Computed values

SnSe2 (I-42d)
functional: HSE06@PBE
calculated direct band gap: 2.077 eV
measured: SnSe2 (CdI2 type, P-3m1): smallest direct gap = 1.97 eV (single crystal, 77 K, allowed direct transitions, optical absorption edge)

ScCa₂TaO₆ (#25)
functional: MACE-MPA-0 (machine-learned potential)
remark: without LO-TO splitting
highest phonon wavenumber at q = 0 (without LO–TO splitting): 794 cm⁻¹